Calculated properties

DFT-PBEsol predicts that a neutral C vacancy (site 1 of 2) in TaC (space group P63mc) (32-atom cell) has a mean outward shift of the defect site's first shell of neighbours of -0.162 Å and a largest shift of a host atom of 0.235 Å.
DFT-r2SCAN predicts that the point defect O_N (next to 2 Ge and 2 Hf) in orthorhombic Ge3Hf3N8 (space group Imm2, No. 44) (site fraction 1/16) has a substitution energy of -2.31 eV.